DFT results

According to r2SCAN+rVV10 with HSE06 band edges, a Se vacancy in As1 Cd1 Cs1 Se3 (P2$_1$/c) (reduced coordinates (0.21, 0.11, 0.47), position 4e) (remark: further charges may be stable) has a zero-phonon line energy E$_{ZPL}$ for capture of an electron by the defect with charge +1 of 1.89 eV, a relaxation energy for electron capture in charge state +1 of 0.71 eV, a mean phonon energy E$_{ph}$ for capture of an electron by the +1 charge state of 13 meV, a Huang–Rhys factor S (lower bound, electron capture, q = +1) of 53.3, a classical barrier height E$_b$ for radiationless electron capture at defect charge +1 of 0.49 eV and a peak emission energy E$_{em}$ for electron capture at charge +1 (if radiative) of 1.18 eV. At the r2SCAN with HSE06 band edges level, a substitutional Tl impurity at the Pb site in O7 Pb1 Ti3 (P2$_1$/m) shows an emission bandwidth at 300 K for electron capture by a center of charge 0 of 0.61 eV. According to r2SCAN+rVV10, the Hg1 P2(0001) surface (P6$_3$/mmc) (terminated by half a plane of Hg over P, from the bulk band edges) has an electron affinity of 4.64 eV. At the DFT-r2SCAN level, the Ba1 N2 V1(021) surface (Cmce) (terminated by Ba over N) shows a surface relaxation Δz of the outer Ba atoms (relative to the slab center, outward positive) of -0.08 Å. At the r2SCAN+U level, Mn1 Nb3 O6 (C2/m) shows a shortest Nb–O distance of 2.01 Å and a shortest Mn–O distance of 2.23 Å. At the DD-RSH-CAM level, a S vacancy in Ga2 S2 Te1 (Cc) (at (0.19, 0.09, 0.61), Wyckoff 4a) (remark: further charges may be stable) shows a (+2/0) charge transition level above the VBM of 0.55 eV, a (+2/0) charge transition level below the CBM of 2.35 eV, a (0/-2) charge transition level above the VBM of 2.23 eV and a (0/-2) charge transition level below the CBM of 0.67 eV. At the DFT-HSE06 level, the Si-vacancy pair ($\mathrm{Si_{Hf}}$–$\mathrm{V_{O}}$) in monoclinic HfO$_2$ (remark: some electrons of Si_Hf–v_O(-4) may be the host's own; some electrons of Si_Hf(-2) may be the host's own) shows an association energy for E$_F$ at the CBM (isolated defects minus complex) of 1.30 eV. At the DFT-r2SCAN level, the Ga3 Pd1 Ru2(110) surface (Cmmm) (terminated by Pd over Ga and, on the other side, terminated by Ga over Ru, Ga and Ru) shows a mean specific surface energy of 1.84 J/m² and a mean surface stress (f$_{xx}$ + f$_{yy}$)/2 (tension positive) of 2.0 N/m. At the DFT-r2SCAN level, a neutral Ga vacancy in Cu1 Ga1 S4 Zn2 (I$\bar{4}$2m) (in the gallium-rich limit) shows a defect formation energy without geometry optimisation of 4.76 eV. According to DFT-HSE06, F on O's site in NbO2 (I41/a) (site 16f at 0.1 0.4 0.01) (remark: further charges may be stable) has a (+1/0) charge transition level above the VBM of 1.27 eV and a donor ionization energy (+1/0) of 0.01 eV. At the r2SCAN+rVV10 level, C$_8$H$_6$CdCl$_2$N$_4$ (Cmcm) shows an E$_{exf}$ of 29.1 meV Å⁻², an exfoliation energy of 60 meV per atom, a monolayer ionization energy of 5.63 eV and a 1L electron affinity of 4.59 eV. According to r2SCAN+rVV10 with HSE06 band edges, C$_{22}$H$_{12}$N$_4$ (P$\bar{1}$) has a Fermi-level limit for hole doping measured upward from the top of the valence band of 1.11 eV. At the r2SCAN with HSE06 band edges level, a substitutional F impurity at the O site in Ca2 O4 Zr1 (Pbam) (lattice site 4h, frac. coords 0.14 0.81 0.5, in the growth limit where the defect forms most readily) (remark: further charges may be stable) shows a formation energy at the VBM for charge state +1 of -3.77 eV and a formation energy at the VBM for charge state 0 of 1.07 eV. According to r2SCAN+rVV10 with HSE06 band edges, a Se vacancy in Ag1 Ba1 Sc1 Se3 (P2$_1$/m) (reduced coordinates (0.73, 0.25, 0.95), position 2e) (remark: further charges may be stable) has a zero-phonon line energy E$_{ZPL}$ for capture of an electron by the defect with charge +2 of 1.04 eV, a relaxation energy for electron capture in charge state +2 of 0.50 eV, a mean phonon energy E$_{ph}$ for capture of an electron by the +2 charge state of 14 meV, a Huang–Rhys factor S (lower bound, electron capture, q = +2) of 36.8, a classical barrier height E$_b$ for radiationless electron capture at defect charge +2 of 0.14 eV and a peak emission energy E$_{em}$ for electron capture at charge +2 (if radiative) of 0.54 eV. According to DFT-r2SCAN, the (010) surface of La3SbO3 (C2/m) (ending in La3SbO3 over La3SbO3, from the bulk band edges) has an electron affinity of 1.62 eV. At the r2SCAN+rVV10 with HSE06 band edges level, interstitial Se in ordered Mg$_{0.5}$Zn$_{0.5}$Se (P$\bar{4}$m2) (remark: further charges may be stable) shows a (+2/+1) charge transition level above the VBM of 0.04 eV, a (+2/+1) charge transition level below the CBM of 2.90 eV, a (+1/0) charge transition level above the VBM of 0.30 eV, a donor ionization energy (+1/0) of 2.64 eV, a (0/-2) charge transition level above the VBM of 2.82 eV and a (0/-2) charge transition level below the CBM of 0.12 eV. According to DFT-HSE06, the Al1 In1 Se1 Te3 Zn1(001) surface (P1) (terminated by half a plane of In over 2 Te, from the bulk band edges) has a valence band maximum below the vacuum level of 5.30 eV. At the RPA+ on HSE06's orbitals level, Sc vacancy hopping in bixbyite Sc$_2$O$_3$ (-3 charge state) (remark: not checked against measurements) shows a migration energy for a next-nearest-neighbour jump of 3.26 Å of 2.85 eV. At the r2SCAN+rVV10 level, the (111) surface of SrCa2SnTe4 (P2/m) (ending in SrCa2SnTe4 over SrCa2SnTe4) shows a calculated surface band gap of 1.96 eV. According to DFT-r2SCAN, the Ni1 P1 Y1(10$\bar{1}$0) surface (P6$_3$/mmc) (terminated by 0.5 Y (out of 2 Y) over Ni (out of NiP), P (out of NiP), 1.5 Y (out of 2 Y) and NiP) has a surface energy per unit area of 1.93 J/m². At the DFT-HSE06 level, the As2 Ca1 Ga2(0001) surface (P6$_3$/mmc) (terminated by Ga over As, from the bulk band edges) shows an electron affinity of 3.63 eV. According to r2SCAN+rVV10, the Bi2 Sb1 Te3 Y6(001) surface (C2/m) (terminated by half a plane of Te over Y and Bi) has a mean of the two principal surface stresses (tension positive) of 0.8 N/m. According to DFT-r2SCAN, an isolated Ge solute atom in Sb1 Sc1 Se1 (P4/nmm) (remark: it replaces Se) has an enthalpy of solution at saturation of 0.25 eV and a ΔV of 0.7 Å³ per solute atom. According to r2SCAN+rVV10, CuAsBr (R-3m) has a shortest Cu–As distance of 2.27 Å and a shortest Cu–Br distance of 2.42 Å.